{"compound": "NbSiC2", "space_group": "Pmn2_1, no. 31", "method": "r2SCAN+D3(BJ)-ATM", "N(E) within ~0.2 eV of EF [states/eV per atom]": 0.435}
{"compound": "ScYAs", "space_group": "P4/nmm, no. 129", "system": "(100)-oriented surface, slab thickness = 6.1 Å", "method": "MS-PBEl", "N(E) within ~0.2 eV of EF [states/eV per atom]": 1.178}
{"compound": "Mn2ErSi2", "space_group": "I4/mmm, no. 139", "method": "r2SCAN+SOC", "N(E) within ~0.2 eV of EF [states/eV per atom]": 0.592, "largest on-site spin moment [μ_B]": 2.749, "highest atom-resolved orbital moment mL in absolute value [μ_B]": 1.036, "measured": "ordered moment 8.9 μB (for Er)"}
{"compound": "Fe2Y3B2N3", "space_group": "I4/mmm, no. 139", "system": "(100)-oriented surface, slab thickness = 6.8 Å", "method": "DFT-r2SCAN", "N(E) within ~0.2 eV of EF [states/eV per atom]": 0.361, "spin polarisation of the electronic states near the Fermi level [%]": -32.25, "largest on-site spin moment [μ_B]": 2.589}
{"compound": "Al2Ni2Co", "system": "film with its surfaces parallel to the (10-11) planes, ≈9-Å-thick layer, indices in the ordered crystal's lattice basis", "method": "DFT-HSE06", "N(E) within ~0.2 eV of EF [states/eV per atom]": 0.248, "largest on-site spin moment [μ_B]": 1.541}
{"compound": "TiMoReS6", "space_group": "Cm", "method": "HSE06+D3(BJ)", "N(E) within ~0.2 eV of EF [states/eV per atom]": 0.109}
{"compound": "AlCuBaSi2", "space_group": "I-4m2, no. 119", "method": "r2SCAN-L", "N(E) within ~0.2 eV of EF [states/eV per atom]": 0.217}
{"compound": "Mo4W2TaTi2", "space_group": "C2/m, no. 12", "method": "r2SCAN+rVV10+SOC", "N(E) within ~0.2 eV of EF [states/eV per atom]": 0.735}
{"compound": "AuSn4Sb", "space_group": "C2/c", "system": "(001) surface, 8.8 Å film", "method": "DFT-HSE06", "N(E) within ~0.2 eV of EF [states/eV per atom]": 0.414}
{"compound": "OsK2CsO4", "space_group": "I-4m2, no. 119", "method": "DFT-PBEsol", "N(E) within ~0.2 eV of EF [states/eV per atom]": 0.673, "spin polarisation of the electronic states near the Fermi level [%]": 99.21, "GH [GPa]": 16.49, "aggregate Young's modulus Y (VRH) [GPa]": 42.84, "second-order elastic constant C11 [GPa]": 74.93, "second-order elastic constant C12 [GPa]": 38.30}
{"compound": "Sr3Ca4Zn", "space_group": "P4/mmm", "system": "(110) surface, 8.2 Å film", "method": "DFT (LDA)", "N(E) within ~0.2 eV of EF [states/eV per atom]": 1.112}
{"compound": "PdPt2", "space_group": "I4/mmm, no. 139", "system": "(110)-oriented surface, slab thickness = 7.8 Å", "method": "DFT (LDA)", "N(E) within ~0.2 eV of EF [states/eV per atom]": 1.852}